Simulation summary

With DFT-HSE06, we obtain for rhombohedral Rh4Ru (R-3m) a volume of 13.4 Å³/atom. With optB88-vdW, we obtain for tetragonal MgIr2Ga2 (P4/mbm) a volume of 15.5 Å³/atom. With DFT-HSE06, we obtain for tetragonal Ba2TiSnO6 (P4/mmm) an electron effective mass of 0.38 m_e. Calculations on tetragonal TiPt8 (I4/mmm) with r²SCAN-L yield a formation energy of -0.45 eV/atom. Calculations on TaTiW2Si4C8 (Cm) with PET-OMAD-S (machine-learned potential) yield a formation energy of 0.07 eV/atom. With evGW0@r²SCAN, we obtain for monoclinic C10H10Cl4N2Pt (C2/m) a calculated smallest direct gap of 3.198 eV. With DFT-PBEsol, we obtain for trigonal Sb2CuCS2 (P3m1) (remark: without LO-TO splitting) a highest zone-center phonon of 352 cm-1. Calculations on rhombohedral Cd6ZnS2Se5 (R3m) (-3.6% (0001) biaxial strain) with Stillinger-Weber (force field) yield a volume of 24.8 Å³/atom. Calculations on NbPd (P2/m) with DFT-r2SCAN yield a density of 10.27 g/cm³, a mean distance to the nearest neighbour of 2.790 Å, a lattice constant a of 5.007 Å, a lattice constant b of 2.799 Å, a lattice constant c of 7.046 Å and a β of the conventional cell of 101.7 °. With DFT-r2SCAN, we obtain for monoclinic Ag2AsPO6 (C2/m) a volume of 12.0 Å³/atom. Calculations on cubic Sn3CdS4 (Pm-3m) (in the unit cell of Sn3ZnS4) with DFT (LDA) yield a density of states within about 0.2 eV of the Fermi level of 0.165 states/eV per atom, a shear modulus (Hill average) of 33.69 GPa, a Young's modulus (Hill average) of 88.73 GPa, an elastic constant C11 of 185.8 GPa, an elastic constant C12 of 28.20 GPa and an elastic constant C44 of 17.48 GPa. With DFT-HSE06, we obtain for tetragonal Sc4RhCu3 (P4/mmm) a density of states within about 0.2 eV of the Fermi level of 0.586 states/eV per atom. Calculations on Cd2GeSiN4 (I-42m) (-1.5% biaxial strain in the (001) plane) with DFT-PBEsol yield a hole mass (harmonic mean over directions) of 1.313 m_e, an energy relative to the unstrained cell of 4.986 meV/atom and a mean in-plane stress, positive in tension of -4.060 GPa. With r²SCAN+D3(BJ), we obtain for orthorhombic InOBr (Pmmn) a bulk modulus of 37 GPa. Calculations on Ga2CuAgO4 (P-6m2) with WC yield an electron effective mass of 0.42 m_e. With DFT-PBEsol, we obtain for monoclinic Ag2CdS2 (P21/c) a bulk modulus of 60 GPa. With DFT-PBEsol, we obtain for Gd2Rh3Al (R-3m) (at 7.5 GPa) a change in volume of -4.701 %. With r²SCAN+SOC, we obtain for tetragonal CaPdPtGe2 (I-4m2) a formation energy of -0.76 eV/atom. Calculations on tetragonal YPdSn2 (P4/nmm) with DFT-PBEsol yield a formation energy of -0.75 eV/atom. Calculations on trigonal PtCu5Al4 (P3m1) (-3.6% equibiaxial strain in (0001), other strain components zero) with SevenNet-l3i5 (machine-learned potential) yield an energy relative to the unstrained cell of 42.04 meV/atom and a mean in-plane stress, positive in tension of -15.13 GPa. Calculations on orthorhombic Y2Sc6SbAs7 (Imm2) with MS-B86bl yield a formation energy of -1.39 eV/atom. With DFT-PBEsol, we obtain for orthorhombic Y2AuCu (Pmc21) (in the unit cell of La2AuCu) a density of states within about 0.2 eV of the Fermi level of 0.941 states/eV per atom. With r²SCAN+rVV10, we obtain for rhombohedral Pb3SeO6 (R-3) a calculated band gap of 1.80 eV. Calculations on rhombohedral TaMo3O8 (R-3) with SevenNet-0 (machine-learned potential) yield a volume of 11.2 Å³/atom. Calculations on rhombohedral Ca2ZnSO6 (R-3) with DFT-PBEsol yield an electron effective mass of 0.59 m_e. With DFT-HSE06, we obtain for trigonal Ta2HfSiC4 (P3m1) a volume of 13.5 Å³/atom. Calculations on hexagonal Ti7P3 (P63mc) with r²SCAN+SOC yield a density of states within about 0.4 eV of the Fermi level of 0.870 states/eV per atom. With MACE-MPA-0 (machine-learned potential), we obtain for rhombohedral CuPtO3 (R-3) (remark: without LO-TO splitting) a highest zone-center phonon of 541 cm-1. Calculations on TaZn2 (Fd-3m) with DFT-PBEsol yield a volume of 14.3 Å³/atom. With PBEsol+SOC, we obtain for rhombohedral CoPd5 (R32) a density of states within about 0.2 eV of the Fermi level of 1.385 states/eV per atom, a largest spin moment on one atom of 2.157 μB and a largest orbital moment on one atom, in size of 0.123 μB. Calculations on monoclinic MgSbSe2I (C2/m) with PBEsol+D3 (remark: doubtful) yield a hole mass (harmonic mean over directions) of 0.716 m_e. With DFT-PBEsol, we obtain for tetragonal Y2CoPdC (P4/mmm) (+1% (001) biaxial strain) a density of states within about 0.2 eV of the Fermi level of 0.476 states/eV per atom, an energy relative to the unstrained cell of 2.804 meV/atom and a mean in-plane stress, positive in tension of 2.667 GPa.